Relaxed structures from a DFT study of Si substituting for Cu at the coincidence interface of Al-terminated θ-CuAl2(001) with N-terminated WC-type TaN(0001)

They can include metastable forms and reference structures, such as a clean host or a free molecule. Learned potentials proposed many of the starting structures, and made any amorphous part.

A periodic cell (Al70Cu34N60SiTa45), relaxed in r2SCAN with the first 48 atoms held:
210
Lattice="6.0007 6.0007 0 -12.0015 6.0007 0 1.5852 -1.3009 23.6396" pbc="T T T"
Al -7.888 7.92 0.048
Al -6.101 5.564 0.121
Cu -2.649 1.955 0.207
Cu -4.348 3.861 0.344
Cu -5.014 10.534 0.313
Cu 1.982 3.506 0.373
Ta 2.414 3.296 19.545
Ta -8.792 6.501 19.523
Ta 0.441 1.294 19.583
Ta -2.379 2.1 19.61
Ta -5.167 2.895 19.628
Ta -8.007 3.704 19.608
Ta -0.363 4.107 19.622
Ta 4.445 5.267 19.611
Ta -6.003 5.741 19.588
Ta 1.62 6.073 19.624
Ta -3.972 7.672 19.572
Ta -6.811 8.509 19.629
Ta -4.737 10.483 19.587
Ta -3.17 4.881 19.679
Ta -1.151 6.881 19.659
N 3.539 2.09 20.931
N -4.884 4.519 20.934
N -5.588 7.357 20.91
N 1.65 0.088 20.95
N -1.157 0.886 21.026
N -3.944 1.644 20.988
N 0.851 2.896 20.973
N -1.916 3.66 20.967
N 5.71 4.121 21.015
N 2.834 4.846 21.013
N -7.643 5.353 20.952
N 0.045 5.705 20.963
N -2.757 6.54 20.968
N -3.585 9.213 20.992
N -0.752 8.518 21.182
Al 0.135 -0.305 21.998
Al -0.708 2.571 22.012
Al -6.489 4.3 21.966
Al 3.184 6.413 22.008
Al -2.411 8.03 22.04
Al -5.239 8.851 21.987
Al 2.431 3.262 22.124
Cu -4.394 6.072 22.137
Al -8.789 6.513 22.086
Al 0.871 7.958 22.419
Cu -2.256 4.601 22.759
Al 0.235 5.35 22.809
Cu -0.266 2.593 0.224
Cu 0.592 7.694 0.597
Cu 4.339 4.399 0.699
Cu -1.959 4.683 0.66
Cu -8.52 5.173 0.7
Cu -5.375 7.99 0.726
Al -10.366 6.829 1.021
Al 2.303 5.917 1.397
Al -3.908 6.03 1.708
Al -3.248 8.933 1.658
Al -1.06 0.712 1.786
Al -1.281 6.939 2.028
Al 0.171 4.252 2.134
Al -5.946 3.797 2.214
Al -3.07 2.748 2.318
Al -7.163 6.752 2.294
Al -8.892 8.755 2.416
Al -5.962 9.896 2.42
Cu 0.828 1.913 3.057
Cu -8.081 4.631 3.115
Cu -2.097 4.855 3.114
Cu 0.867 7.592 3.127
Cu 3.932 4.866 3.205
Cu -5.068 7.718 3.163
Al -9.21 6.729 4.272
Al -1.136 2.749 4.36
Al -4.214 3.841 4.411
Al 5.943 5.788 4.425
Al -3.076 6.822 4.36
Al 2.921 6.776 4.405
Al -1.164 8.675 4.436
Al -4.119 9.817 4.368
Al -6.059 5.702 4.456
Al -0.062 5.704 4.525
Al -7.244 8.672 4.55
Al 1.821 3.841 4.576
Cu -8.149 4.801 5.522
Cu -2.13 4.792 5.51
Cu -5.11 7.807 5.542
Cu 0.857 1.754 5.622
Cu 0.872 7.736 5.626
Cu 3.921 4.786 5.681
Al -3.04 2.788 6.545
Al -6.074 3.888 6.639
Al -10.141 5.812 6.736
Al -4.162 5.758 6.674
Al -3.104 8.791 6.697
Al -1.179 0.845 6.772
Al -0.111 3.695 6.818
Al -1.232 6.778 6.758
Al -7.145 6.865 6.762
Al -6.134 9.809 6.781
Al 2.86 2.741 6.893
Al 1.936 5.564 6.861
Cu -8.096 4.776 7.95
Cu -2.058 4.735 7.985
Cu -5.022 7.869 7.976
Al 1.004 7.718 8.104
Cu -4.324 4.024 8.554
Al 0.514 1.476 8.899
Al 4.194 5.167 8.884
Al -2.302 2.237 8.993
Al -8.817 6.855 9.031
Al -4.91 10.566 8.969
Al -6.056 5.883 9.084
Al -3.331 6.468 9.109
Si -6.709 3.237 9.162
Cu -6.973 8.699 9.177
Cu 2.382 3.299 9.279
Cu -0.203 3.939 9.318
Cu 1.777 5.862 9.334
Cu -0.885 6.686 9.306
Cu -3.106 8.946 9.265
Al 4.005 3.688 11.234
Al -9.218 4.897 11.192
Al -1.52 5.197 11.231
Al 5.971 5.74 11.184
Al -7.182 6.911 11.238
Al -5.179 8.912 11.172
Al 2.006 1.712 11.265
Al -0.829 2.551 11.287
Al 1.247 4.46 11.27
Al 3.172 6.552 11.259
Al 0.513 7.208 11.277
Al -2.28 7.975 11.263
Al -6.319 4.125 11.369
Al -4.398 6.023 11.367
N -1.184 0.898 12.311
N -7.607 5.28 12.297
N -10.39 6.09 12.312
N -5.567 7.32 12.303
N -8.37 8.082 12.337
N -0.753 8.468 12.33
N -3.579 9.286 12.334
N -6.376 10.104 12.305
N 0.836 2.873 12.365
N -1.915 3.712 12.402
N -4.827 4.535 12.413
N 2.846 4.873 12.357
N 0.04 5.665 12.389
N -2.753 6.466 12.361
N 2.01 7.627 12.398
Ta 0.417 1.288 13.802
Ta -2.394 2.107 13.773
Ta -5.157 2.886 13.781
Ta 2.434 3.283 13.814
Ta -0.365 4.086 13.831
Ta -3.172 4.87 13.785
Ta 4.425 5.296 13.799
Ta -5.988 5.701 13.815
Ta 1.633 6.078 13.828
Ta -8.782 6.485 13.79
Ta -1.167 6.881 13.826
Ta -3.972 7.696 13.802
Ta -6.771 8.498 13.791
Ta -1.984 9.685 13.798
Ta -4.782 10.493 13.785
N 1.619 0.088 15.225
N -1.184 0.897 15.236
N -3.978 1.695 15.242
N 3.629 2.09 15.227
N 0.824 2.885 15.246
N -1.981 3.694 15.246
N 5.625 4.095 15.23
N -4.779 4.493 15.237
N 2.833 4.892 15.246
N -7.585 5.286 15.234
N -2.777 6.486 15.248
N -5.576 7.301 15.237
N -0.773 8.494 15.243
N -3.578 9.292 15.232
N 0.021 5.697 15.268
Ta 0.421 1.289 16.689
Ta -2.376 2.092 16.703
Ta -5.175 2.891 16.71
Ta 2.427 3.292 16.688
Ta -7.969 3.684 16.698
Ta -0.377 4.092 16.715
Ta -3.175 4.889 16.718
Ta 4.43 5.293 16.699
Ta -5.973 5.69 16.697
Ta 1.627 6.094 16.715
Ta -8.775 6.487 16.673
Ta -1.172 6.891 16.723
Ta -3.97 7.684 16.696
Ta -6.772 8.493 16.693
Ta -4.774 10.487 16.688
N 1.614 0.093 18.101
N -1.178 0.891 18.124
N -3.979 1.7 18.145
N 3.623 2.099 18.098
N 0.819 2.889 18.113
N 5.627 4.094 18.127
N 2.835 4.898 18.125
N -7.581 5.293 18.111
N 0.023 5.7 18.15
N -5.59 7.307 18.112
N -0.773 8.498 18.148
N -3.572 9.29 18.116
N -1.984 3.696 18.152
N -4.779 4.496 18.151
N -2.766 6.477 18.152

A periodic cell (Al70Cu34N60SiTa45), relaxed in r2SCAN with the first 48 atoms held:
210
Lattice="6.0007 6.0007 0 -12.0015 6.0007 0 1.5852 -1.3009 23.6396" pbc="T T T"
Al -7.888 7.92 0.048
Al -6.101 5.564 0.121
Cu -2.649 1.955 0.207
Cu -4.348 3.861 0.344
Cu -5.014 10.534 0.313
Cu 1.982 3.506 0.373
Ta 2.414 3.296 19.545
Ta -8.792 6.501 19.523
Ta 0.441 1.294 19.583
Ta -2.379 2.1 19.61
Ta -5.167 2.895 19.628
Ta -8.007 3.704 19.608
Ta -0.363 4.107 19.622
Ta 4.445 5.267 19.611
Ta -6.003 5.741 19.588
Ta 1.62 6.073 19.624
Ta -3.972 7.672 19.572
Ta -6.811 8.509 19.629
Ta -4.737 10.483 19.587
Ta -3.17 4.881 19.679
Ta -1.151 6.881 19.659
N 3.539 2.09 20.931
N -4.884 4.519 20.934
N -5.588 7.357 20.91
N 1.65 0.088 20.95
N -1.157 0.886 21.026
N -3.944 1.644 20.988
N 0.851 2.896 20.973
N -1.916 3.66 20.967
N 5.71 4.121 21.015
N 2.834 4.846 21.013
N -7.643 5.353 20.952
N 0.045 5.705 20.963
N -2.757 6.54 20.968
N -3.585 9.213 20.992
N -0.752 8.518 21.182
Al 0.135 -0.305 21.998
Al -0.708 2.571 22.012
Al -6.489 4.3 21.966
Al 3.184 6.413 22.008
Al -2.411 8.03 22.04
Al -5.239 8.851 21.987
Al 2.431 3.262 22.124
Cu -4.394 6.072 22.137
Al -8.789 6.513 22.086
Al 0.871 7.958 22.419
Cu -2.256 4.601 22.759
Al 0.235 5.35 22.809
Cu -0.269 2.591 0.209
Cu 0.588 7.698 0.607
Cu 4.339 4.416 0.702
Cu -1.965 4.688 0.661
Cu -8.523 5.191 0.705
Cu -5.38 7.988 0.733
Al -10.383 6.833 1.026
Al 2.292 5.916 1.424
Al -3.902 6.049 1.699
Al -3.262 8.952 1.651
Al -1.086 0.756 1.836
Al -1.288 6.959 2.049
Al 0.153 4.243 2.119
Al -5.956 3.806 2.227
Al -3.098 2.767 2.315
Al -7.159 6.752 2.302
Al -8.893 8.761 2.412
Al -5.964 9.902 2.422
Cu 0.832 1.922 3.066
Cu -8.097 4.634 3.118
Cu -2.117 4.865 3.126
Cu 0.854 7.617 3.145
Cu 3.932 4.87 3.218
Cu -5.07 7.715 3.175
Al -1.169 2.736 4.317
Al -9.22 6.738 4.272
Al -4.239 3.826 4.449
Al 5.936 5.802 4.432
Al -3.085 6.824 4.399
Al 2.908 6.79 4.396
Al -4.14 9.813 4.388
Al -6.089 5.684 4.49
Al -0.083 5.726 4.515
Al -1.179 8.688 4.469
Al 1.828 3.879 4.554
Al -7.263 8.681 4.556
Cu -8.186 4.808 5.528
Cu -2.148 4.783 5.534
Cu 0.848 1.787 5.627
Cu -5.139 7.796 5.55
Cu 3.913 4.81 5.705
Cu 0.854 7.743 5.654
Al -3.07 2.77 6.588
Al -0.107 3.773 6.666
Al -4.208 5.703 6.679
Al -10.189 5.826 6.722
Al -3.139 8.801 6.744
Al -1.169 0.865 6.784
Al -6.197 3.836 6.758
Al 1.926 5.655 6.836
Al -1.268 6.803 6.787
Al -7.196 6.855 6.782
Al -6.157 9.779 6.794
Al 2.856 2.782 6.899
Cu -2.036 4.655 8.008
Cu -8.249 4.801 7.98
Cu -5.064 7.784 7.976
Al 0.907 7.74 8.176
Cu -4.327 3.994 8.647
Al 4.175 5.097 8.851
Al 0.457 1.423 8.957
Al -2.445 2.016 9.024
Al -8.85 6.894 9.03
Al -4.93 10.578 8.957
Al -6.115 5.74 9.078
Al -3.34 6.433 9.103
Cu -6.741 3.211 9.204
Si -0.11 4.07 9.243
Cu -6.981 8.682 9.168
Cu 2.327 3.292 9.296
Cu 1.751 5.83 9.333
Cu -0.896 6.55 9.32
Cu -3.211 8.909 9.272
Al 4.019 3.678 11.224
Al -9.177 4.883 11.163
Al 5.974 5.739 11.191
Al -7.18 6.91 11.226
Al 0.519 7.248 11.241
Al -2.242 7.99 11.221
Al -5.162 8.904 11.169
Al 2 1.703 11.276
Al -0.857 2.52 11.251
Al -6.306 4.102 11.336
Al 1.279 4.476 11.327
Al -1.556 5.241 11.298
Al 3.176 6.538 11.276
Al -4.396 6.019 11.36
N -1.184 0.889 12.327
N 0.823 2.877 12.346
N -7.598 5.282 12.299
N -10.384 6.083 12.307
N -5.563 7.317 12.291
N -8.369 8.083 12.334
N -0.743 8.462 12.345
N -3.566 9.287 12.327
N -6.368 10.099 12.298
N -1.907 3.706 12.378
N -4.827 4.537 12.418
N 2.862 4.872 12.364
N 0.05 5.665 12.374
N -2.752 6.48 12.36
N 2.01 7.624 12.397
Ta 0.418 1.288 13.799
Ta -2.393 2.106 13.771
Ta -5.153 2.886 13.781
Ta 2.436 3.28 13.813
Ta -0.365 4.083 13.826
Ta -3.172 4.871 13.784
Ta 4.431 5.292 13.804
Ta -5.986 5.7 13.81
Ta 1.634 6.079 13.831
Ta -8.78 6.484 13.786
Ta -1.162 6.882 13.828
Ta -3.966 7.697 13.795
Ta -6.767 8.496 13.786
Ta -1.977 9.685 13.793
Ta -4.774 10.492 13.778
N 1.621 0.087 15.222
N -1.181 0.895 15.236
N -3.976 1.694 15.242
N 3.631 2.089 15.224
N 0.825 2.885 15.243
N -1.979 3.693 15.242
N 5.63 4.093 15.227
N -4.777 4.494 15.236
N 2.835 4.89 15.247
N -7.582 5.286 15.23
N -2.774 6.487 15.246
N -5.572 7.301 15.233
N -0.769 8.493 15.244
N -3.573 9.292 15.228
N 0.023 5.695 15.267
Ta 0.422 1.288 16.688
Ta -2.374 2.092 16.702
Ta -5.173 2.892 16.71
Ta 2.429 3.291 16.687
Ta -7.967 3.684 16.696
Ta -0.376 4.091 16.714
Ta -3.173 4.889 16.717
Ta 4.432 5.292 16.699
Ta -5.971 5.69 16.695
Ta 1.629 6.094 16.715
Ta -8.774 6.486 16.671
Ta -1.17 6.89 16.723
Ta -3.968 7.684 16.694
Ta -6.77 8.492 16.691
Ta -4.771 10.486 16.685
N 1.615 0.092 18.1
N -1.176 0.891 18.124
N -3.978 1.699 18.145
N 3.624 2.099 18.097
N 0.82 2.889 18.112
N 5.629 4.093 18.127
N 2.836 4.898 18.125
N -7.58 5.293 18.11
N 0.025 5.699 18.149
N -5.589 7.307 18.111
N -0.772 8.498 18.148
N -3.571 9.29 18.115
N -1.982 3.696 18.151
N -4.777 4.496 18.15
N -2.765 6.477 18.151

A periodic cell (Al70Cu34N60SiTa45), relaxed in r2SCAN with the first 48 atoms held:
210
Lattice="6.0007 6.0007 0 -12.0015 6.0007 0 1.5852 -1.3009 23.6396" pbc="T T T"
Al -7.888 7.92 0.048
Al -6.101 5.564 0.121
Cu -2.649 1.955 0.207
Cu -4.348 3.861 0.344
Cu -5.014 10.534 0.313
Cu 1.982 3.506 0.373
Ta 2.414 3.296 19.545
Ta -8.792 6.501 19.523
Ta 0.441 1.294 19.583
Ta -2.379 2.1 19.61
Ta -5.167 2.895 19.628
Ta -8.007 3.704 19.608
Ta -0.363 4.107 19.622
Ta 4.445 5.267 19.611
Ta -6.003 5.741 19.588
Ta 1.62 6.073 19.624
Ta -3.972 7.672 19.572
Ta -6.811 8.509 19.629
Ta -4.737 10.483 19.587
Ta -3.17 4.881 19.679
Ta -1.151 6.881 19.659
N 3.539 2.09 20.931
N -4.884 4.519 20.934
N -5.588 7.357 20.91
N 1.65 0.088 20.95
N -1.157 0.886 21.026
N -3.944 1.644 20.988
N 0.851 2.896 20.973
N -1.916 3.66 20.967
N 5.71 4.121 21.015
N 2.834 4.846 21.013
N -7.643 5.353 20.952
N 0.045 5.705 20.963
N -2.757 6.54 20.968
N -3.585 9.213 20.992
N -0.752 8.518 21.182
Al 0.135 -0.305 21.998
Al -0.708 2.571 22.012
Al -6.489 4.3 21.966
Al 3.184 6.413 22.008
Al -2.411 8.03 22.04
Al -5.239 8.851 21.987
Al 2.431 3.262 22.124
Cu -4.394 6.072 22.137
Al -8.789 6.513 22.086
Al 0.871 7.958 22.419
Cu -2.256 4.601 22.759
Al 0.235 5.35 22.809
Cu -0.266 2.586 0.216
Cu 0.599 7.69 0.598
Cu 4.339 4.394 0.699
Cu -1.949 4.669 0.656
Cu -8.521 5.174 0.695
Cu -5.369 7.976 0.724
Al -10.369 6.829 1.016
Al 2.306 5.906 1.396
Al -3.243 8.925 1.641
Al -3.891 6.027 1.696
Al -1.059 0.703 1.788
Al -1.269 6.918 2.021
Al 0.184 4.22 2.135
Al -5.925 3.788 2.221
Al -3.07 2.729 2.323
Al -7.157 6.74 2.298
Al -8.892 8.738 2.416
Al -5.977 9.855 2.409
Cu 0.839 1.881 3.069
Cu -8.074 4.609 3.098
Cu -2.086 4.827 3.103
Cu 0.876 7.56 3.12
Cu 3.935 4.842 3.214
Cu -5.061 7.688 3.167
Al -9.198 6.708 4.28
Al -3.063 6.778 4.348
Al -4.131 9.802 4.335
Al -1.13 2.709 4.356
Al -4.223 3.797 4.43
Al 5.945 5.763 4.422
Al 2.929 6.748 4.402
Al -1.138 8.645 4.422
Al -6.063 5.66 4.467
Al -0.057 5.672 4.514
Al 1.832 3.819 4.588
Al -7.238 8.646 4.562
Cu -2.12 4.737 5.493
Cu -8.161 4.767 5.505
Cu -5.104 7.769 5.547
Cu 0.866 1.729 5.625
Cu 0.884 7.689 5.626
Cu 3.93 4.758 5.696
Al -3.047 2.724 6.546
Al -3.026 8.681 6.539
Al -4.163 5.672 6.646
Al -6.131 3.796 6.705
Al -10.171 5.776 6.729
Al -1.153 0.806 6.787
Al -0.095 3.67 6.814
Al -1.195 6.705 6.777
Al -7.15 6.824 6.764
Al -6.138 9.753 6.82
Al 2.869 2.72 6.899
Al 1.941 5.578 6.857
Cu -8.189 4.744 7.92
Cu -2.077 4.652 7.95
Cu -4.961 7.786 7.965
Al 0.959 7.693 8.161
Cu -4.33 3.956 8.567
Al 0.52 1.503 8.902
Al 4.177 5.127 8.875
Al -2.308 2.205 8.995
Al -8.803 6.838 9.037
Al -4.954 10.613 9.014
Al -6.085 5.751 9.084
Al -3.34 6.319 9.12
Si -3.075 8.892 9.111
Cu -6.676 3.201 9.196
Cu -6.912 8.667 9.205
Cu 2.396 3.268 9.291
Cu -0.206 3.933 9.318
Cu 1.787 5.817 9.328
Cu -0.893 6.549 9.309
Al 4.004 3.691 11.235
Al -9.225 4.933 11.214
Al 5.969 5.75 11.193
Al -7.169 6.913 11.233
Al 0.515 7.24 11.235
Al -2.239 7.967 11.222
Al -5.209 8.945 11.199
Al 2.003 1.723 11.274
Al -0.831 2.551 11.288
Al -6.309 4.114 11.342
Al 1.241 4.471 11.275
Al -1.516 5.205 11.266
Al 3.167 6.549 11.26
Al -4.401 6.034 11.385
N 1.605 0.104 12.328
N -1.186 0.902 12.314
N 5.617 4.116 12.323
N -7.602 5.289 12.306
N -5.569 7.325 12.308
N -8.369 8.086 12.339
N -0.756 8.472 12.343
N -3.574 9.292 12.287
N 0.833 2.879 12.369
N -1.916 3.713 12.403
N -4.83 4.542 12.421
N 2.846 4.876 12.36
N 0.045 5.677 12.389
N -2.751 6.482 12.363
N 2.006 7.632 12.39
Ta 0.416 1.295 13.808
Ta -2.397 2.112 13.773
Ta -5.158 2.891 13.779
Ta 2.433 3.288 13.817
Ta -0.366 4.091 13.833
Ta -3.173 4.876 13.787
Ta 4.423 5.301 13.804
Ta -5.99 5.705 13.817
Ta 1.63 6.084 13.826
Ta -8.782 6.491 13.794
Ta -1.167 6.888 13.828
Ta -3.97 7.703 13.795
Ta -6.772 8.502 13.795
Ta -1.982 9.69 13.79
Ta -4.782 10.501 13.787
N 1.618 0.093 15.228
N -1.186 0.901 15.239
N -3.98 1.699 15.242
N 3.628 2.094 15.23
N 0.823 2.89 15.248
N -1.982 3.698 15.246
N 5.625 4.099 15.232
N -4.779 4.497 15.238
N 2.831 4.896 15.248
N -7.586 5.289 15.233
N -2.777 6.492 15.248
N -5.574 7.305 15.236
N -0.773 8.498 15.244
N -3.577 9.297 15.227
N 0.02 5.701 15.269
Ta 0.42 1.292 16.691
Ta -2.377 2.095 16.703
Ta -5.175 2.894 16.71
Ta 2.427 3.295 16.689
Ta -7.969 3.686 16.696
Ta -0.378 4.095 16.716
Ta -3.175 4.892 16.719
Ta 4.429 5.296 16.7
Ta -5.973 5.693 16.698
Ta 1.627 6.097 16.715
Ta -8.775 6.49 16.675
Ta -1.172 6.894 16.724
Ta -3.97 7.687 16.694
Ta -6.772 8.496 16.694
Ta -4.774 10.49 16.688
N 1.614 0.094 18.101
N -1.178 0.893 18.125
N -3.979 1.701 18.146
N 3.623 2.101 18.099
N 0.819 2.891 18.113
N 5.628 4.095 18.128
N 2.834 4.9 18.126
N -7.581 5.294 18.111
N -5.59 7.308 18.113
N -0.773 8.5 18.148
N -3.572 9.291 18.116
N -1.984 3.698 18.152
N -4.779 4.498 18.151
N 0.023 5.702 18.15
N -2.767 6.479 18.152

A periodic cell (Al70Cu34N60SiTa45), relaxed in r2SCAN with the first 48 atoms held:
210
Lattice="6.0007 6.0007 0 -12.0015 6.0007 0 1.5852 -1.3009 23.6396" pbc="T T T"
Al -7.888 7.92 0.048
Al -6.101 5.564 0.121
Cu -2.649 1.955 0.207
Cu -4.348 3.861 0.344
Cu -5.014 10.534 0.313
Cu 1.982 3.506 0.373
Ta 2.414 3.296 19.545
Ta -8.792 6.501 19.523
Ta 0.441 1.294 19.583
Ta -2.379 2.1 19.61
Ta -5.167 2.895 19.628
Ta -8.007 3.704 19.608
Ta -0.363 4.107 19.622
Ta 4.445 5.267 19.611
Ta -6.003 5.741 19.588
Ta 1.62 6.073 19.624
Ta -3.972 7.672 19.572
Ta -6.811 8.509 19.629
Ta -4.737 10.483 19.587
Ta -3.17 4.881 19.679
Ta -1.151 6.881 19.659
N 3.539 2.09 20.931
N -4.884 4.519 20.934
N -5.588 7.357 20.91
N 1.65 0.088 20.95
N -1.157 0.886 21.026
N -3.944 1.644 20.988
N 0.851 2.896 20.973
N -1.916 3.66 20.967
N 5.71 4.121 21.015
N 2.834 4.846 21.013
N -7.643 5.353 20.952
N 0.045 5.705 20.963
N -2.757 6.54 20.968
N -3.585 9.213 20.992
N -0.752 8.518 21.182
Al 0.135 -0.305 21.998
Al -0.708 2.571 22.012
Al -6.489 4.3 21.966
Al 3.184 6.413 22.008
Al -2.411 8.03 22.04
Al -5.239 8.851 21.987
Al 2.431 3.262 22.124
Cu -4.394 6.072 22.137
Al -8.789 6.513 22.086
Al 0.871 7.958 22.419
Cu -2.256 4.601 22.759
Al 0.235 5.35 22.809
Cu -0.263 2.586 0.245
Cu 0.587 7.692 0.605
Cu 4.327 4.402 0.69
Cu -1.968 4.68 0.666
Cu -8.525 5.146 0.687
Cu -5.392 7.974 0.735
Al -10.361 6.818 1.02
Al 2.292 5.915 1.401
Al -3.278 8.914 1.645
Al -3.916 6.036 1.709
Al -1.077 0.7 1.787
Al -1.299 6.928 2.036
Al 0.154 4.264 2.135
Al -5.964 3.78 2.22
Al -3.112 2.725 2.325
Al -7.185 6.724 2.288
Al -8.9 8.745 2.408
Al -5.999 9.861 2.411
Cu 0.799 1.913 3.035
Cu -8.122 4.592 3.093
Cu -2.139 4.84 3.122
Cu 0.835 7.569 3.143
Cu 3.906 4.854 3.211
Cu -5.103 7.687 3.186
Al -9.241 6.697 4.211
Al -1.19 2.729 4.349
Al -4.27 3.794 4.439
Al 5.907 5.773 4.409
Al -3.12 6.799 4.405
Al 2.884 6.754 4.417
Al -4.165 9.774 4.369
Al -6.118 5.647 4.461
Al -0.119 5.691 4.548
Al -1.198 8.649 4.454
Al 1.784 3.848 4.554
Al -7.298 8.643 4.56
Cu -8.215 4.749 5.498
Cu -2.187 4.758 5.521
Cu 0.798 1.756 5.581
Cu -5.181 7.763 5.564
Cu 3.882 4.753 5.702
Cu 0.825 7.704 5.657
Al -3.114 2.756 6.579
Al -6.219 3.789 6.748
Al -4.25 5.681 6.679
Al -10.165 5.85 6.667
Al -7.27 6.788 6.705
Al -6.1 9.851 6.739
Al -1.216 0.84 6.763
Al 2.767 2.699 6.845
Al -0.176 3.692 6.796
Al -1.279 6.763 6.806
Al -3.174 8.758 6.758
Al 1.889 5.57 6.867
Cu -8.255 4.78 7.949
Cu -2.14 4.697 7.993
Cu -5.182 7.806 7.975
Al 0.929 7.697 8.194
Cu -4.381 3.978 8.641
Al 0.516 1.551 8.897
Al 4.243 5.224 8.932
Al -4.871 10.736 8.944
Al -2.312 2.233 9.002
Al -8.841 6.849 9.033
Al -6.15 5.704 9.065
Al -3.392 6.481 9.082
Si -6.977 8.676 9.195
Cu -0.772 9.173 9.202
Cu 2.461 3.291 9.286
Cu -0.212 3.973 9.303
Cu 1.805 5.816 9.33
Cu -0.926 6.555 9.317
Cu -3.274 8.947 9.292
Al -9.17 4.882 11.184
Al 5.98 5.757 11.191
Al -7.175 6.887 11.248
Al 0.524 7.228 11.236
Al -2.219 7.966 11.196
Al -5.137 8.925 11.192
Al 2.016 1.708 11.271
Al -0.815 2.554 11.279
Al 4.008 3.73 11.282
Al -6.297 4.087 11.334
Al 1.249 4.473 11.27
Al -1.516 5.207 11.266
Al 3.178 6.559 11.26
Al -4.385 6.026 11.361
N -1.176 0.905 12.315
N -7.59 5.278 12.307
N -10.378 6.09 12.313
N -5.559 7.326 12.285
N -8.354 8.088 12.328
N -0.741 8.464 12.345
N -3.563 9.299 12.344
N -6.359 10.111 12.301
N 0.848 2.88 12.36
N -1.904 3.711 12.399
N -4.822 4.541 12.413
N 2.85 4.883 12.371
N 0.055 5.674 12.389
N -2.743 6.478 12.351
N 2.015 7.63 12.393
Ta 0.426 1.294 13.803
Ta -2.387 2.112 13.772
Ta -5.148 2.889 13.779
Ta 2.442 3.287 13.816
Ta -0.357 4.09 13.831
Ta -3.165 4.875 13.783
Ta 4.435 5.303 13.805
Ta -5.979 5.703 13.81
Ta 1.639 6.083 13.829
Ta -8.773 6.49 13.789
Ta -1.159 6.885 13.825
Ta -3.961 7.701 13.795
Ta -6.761 8.501 13.788
Ta -1.972 9.686 13.796
Ta -4.769 10.5 13.785
N 1.627 0.092 15.226
N -1.177 0.901 15.238
N -3.972 1.698 15.243
N 3.637 2.094 15.227
N 0.831 2.889 15.246
N -1.975 3.697 15.245
N 5.633 4.097 15.229
N -4.773 4.497 15.235
N 2.839 4.895 15.248
N -7.577 5.289 15.232
N -2.771 6.49 15.245
N -5.568 7.304 15.233
N -0.765 8.496 15.244
N -3.569 9.295 15.23
N 0.027 5.7 15.269
Ta 0.426 1.291 16.689
Ta -2.372 2.095 16.703
Ta -5.17 2.894 16.709
Ta 2.432 3.294 16.689
Ta -7.964 3.685 16.697
Ta -0.373 4.094 16.715
Ta -3.171 4.891 16.717
Ta 4.435 5.295 16.7
Ta -5.968 5.692 16.695
Ta 1.632 6.097 16.715
Ta -8.77 6.489 16.673
Ta -1.167 6.893 16.723
Ta -3.965 7.686 16.694
Ta -6.767 8.495 16.692
Ta -4.768 10.489 16.687
N 1.617 0.094 18.101
N -1.175 0.892 18.124
N -3.976 1.701 18.145
N 3.626 2.1 18.098
N 0.822 2.89 18.113
N 5.63 4.094 18.128
N 2.837 4.899 18.125
N -7.578 5.294 18.111
N -5.588 7.308 18.112
N -0.77 8.5 18.148
N -3.569 9.29 18.116
N -1.981 3.698 18.152
N -4.776 4.498 18.151
N 0.026 5.701 18.15
N -2.764 6.478 18.152
